Calculated properties

When Cs2In2Sb2I (Immm) is calculated with r2SCAN+rVV10, the shear modulus is 5 GPa and the Young's modulus is 14 GPa. When NiCoZrYSb2 (R3m) is calculated with r²SCAN, the shear modulus is 72 GPa and the Young's modulus is 180 GPa. When Sr3LaGe4O12 (Im-3m) is calculated with r²SCAN, the shear modulus is 118 GPa and the Young's modulus is 293 GPa. When BaMn2VO8As (R3) is calculated with r2SCAN+U, the shear modulus is 38 GPa and the Young's modulus is 95 GPa. We ran r²SCAN on ScMoC2 (P63/mmc) and found that its shear modulus is 90 GPa and its Young's modulus is 241 GPa. When HfZnCs2Te4 (C2/c) is calculated with r2SCAN+rVV10, the shear modulus is 7 GPa and the Young's modulus is 19 GPa. We ran r2SCAN+rVV10 on W3Ta2GeSi9 (I4mm) and found that its shear modulus is 186 GPa and its Young's modulus is 434 GPa. We ran r²SCAN on Zn4Cu3K4Ge3As13 (R3) and found that its shear modulus is 38 GPa and its Young's modulus is 94 GPa. When BeSiP2 (Pmc21) is calculated with r²SCAN, the shear modulus is 75 GPa and the Young's modulus is 180 GPa. We ran r²SCAN on Sn2Cs2O3 (R-3m) and found that its shear modulus is 20 GPa and its Young's modulus is 47 GPa. When In2Zn3F8 (C2/m) is calculated with r2SCAN+rVV10, the shear modulus is 8 GPa and the Young's modulus is 21 GPa. When MgSi2B2 (P-3m1) is calculated with r2SCAN+rVV10, the shear modulus is 103 GPa and the Young's modulus is 244 GPa.